First-principles data

## strontium lead sulfide (Sr₂PbS₃) (C2/c, no. 15)
SevenNet-l3i5 (machine-learned potential) results
volume: 27.7 Å³ per atom

## Ca₃Mg₂In₃ intermetallic (Immm, no. 71), (010) slab, 9.8 Å film
GGA-PBEsol results
density of states within about 0.2 eV of the Fermi energy: 0.551 states/eV per atom

## Mg₃Y₃RhPd₂ intermetallic (P6̄2m, no. 189)
SevenNet-l3i5 (machine-learned potential) results
volume: 21.7 Å³ per atom

## KLiTiCrSe₄ (P2/m, no. 10)
HSE06 hybrid DFT results
remark: doubtful
theoretical electronic band gap: 1.46 eV

## strontium gallium fluoride (SrGaF₅) (C2/c, no. 15)
r2SCAN+D3(BJ) results
theoretical max. energy gap near E_F: 6.880 eV
theoretical electronic gap between occupied and empty levels: 6.880 eV

## Ba₂CaAu intermetallic (R3m, no. 160)
r2SCAN meta-GGA results
density of states within about 0.2 eV of the Fermi energy: 1.169 states/eV per atom
avg. Fermi velocity v_F: 2.225 10⁵ m/s

## Au₃Ag₇ intermetallic (C2/m, no. 12)
HSE06 hybrid DFT results
remark: doubtful: it includes the strain energy of another functional's geometry
ΔE_f: -0.05 eV per atom

## Bi₂O₂Te (I4/mmm, no. 139), germanium on the tellurium site (Ge_Te), 1 in 5
HSE06 hybrid DFT results
theoretical max. energy gap near E_F: 0.425 eV
theoretical electronic gap between occupied and empty levels: 0.425 eV

## Ag₇Cu₃ intermetallic (P4/mmm, no. 123), (110) slab, 4.0 Å film
HSE06 hybrid DFT results
theoretical electronic band gap: 0.00 eV

## Ca₄Pd₃PtIn₂ intermetallic (P1, no. 1)
PET-OMAD-S (machine-learned potential) results
arithmetic mean of the Voigt and Reuss shear moduli: 25.74 GPa
modulus of elasticity (Hill average): 68.32 GPa
frequency of the highest optical mode at Γ in the computed cell: 207.4 cm-1
ΔE_mix vs. C2/c Ca₂Pt₂In and C2/c Ca₂Pd₂In: -1.460 meV atom⁻¹
Voigt-Reuss-Hill Poisson ratio ν_VRH: 0.327
polycrystalline P-wave velocity: 3.853 km s⁻¹

## LaIrAuAl₅ intermetallic (Imm2, no. 44), (100) slab, 10.3 Å film
r2SCAN meta-GGA results
theoretical electronic band gap: 0.00 eV

## LiO2 (P21/c), N substituting for O (4-fold site), 1 in 32
r2SCAN meta-GGA results
theoretical max. energy gap near E_F: 0.403 eV
theoretical electronic gap between occupied and empty levels: 0.403 eV

## titanium tin carbide (Ti₃SnC) (P4/mbm, no. 127)
GGA-PBEsol results
bulk elastic modulus: 162 GPa

## LaCuAuGe2 (I-4m2), (100) surface, 6.4 Å film
TM results
density of states within about 0.2 eV of the Fermi energy: 0.578 states/eV per atom

## calcium bismuth arsenide (Ca₂BiAs) (P4/mmm, no. 123), neutral bismuth self-interstitial (Biᵢ), 32-atom cell
SCAN+rVV10 results
density of states within about 0.4 eV of the Fermi energy: 0.447 states/eV per atom

## UPdGa (P-62m)
r2SCAN meta-GGA results
magnetic moment per atom: 0.79 μ_B/atom

## GeSi₂C₃ (Cm, no. 8)
vdW-DF3-opt2 results
theoretical max. energy gap near E_F: 0.534 eV
theoretical electronic gap between occupied and empty levels: 0.534 eV

## Sn₂SSe (Pmc2₁, no. 26), free-standing 2D crystal, 3 layers
GLLB-SC results
theoretical lowest direct band-gap energy E_dir: 1.792 eV

## Ag2MnCr2S6 (C2/m), (010) surface, 5.1 Å film
r2SCAN meta-GGA results
remark: doubtful: the cell's symmetry or starting geometry may have kept it from a lower structure
average nearest-neighbor distance ⟨d_NN⟩: 2.306 angstrom
slab thickness between the outermost nuclei: 3.427 angstrom
minimum interatomic distance: 2.261 angstrom

## Ti₃Ru₂Pt intermetallic (P4/mmm, no. 123)
vdW-DF2 results
remark: doubtful: it includes the strain energy of another functional's geometry
ΔE_f: -0.69 eV per atom

## Cr₁₂Fe₂Ru intermetallic (I4/m, no. 87)
r2SCAN meta-GGA results
magnetic moment per atom: 0.34 μ_B/atom

## LaYGa2Al2 (P-3m1), neutral La vacancy, 24-atom cell, from the pure elements
OFR2 results
remark: doubtful: it includes the strain energy of another functional's geometry
formation energy E_f: 4.29 eV

## Cr3Si-type Mo₃Sn, platinum on the molybdenum site (Pt_Mo), 1 in 24
r2SCAN meta-GGA results
a-axis lattice constant: 5.098 angstrom
average distance from the dopant site to its 14 nearest neighbors: 2.981 angstrom
relative change in volume per atom: 0.251 %

## Ag₂In intermetallic (Pnma, no. 62)
r2SCAN meta-GGA results
density of states within about 0.4 eV of the Fermi energy: 0.279 states/eV per atom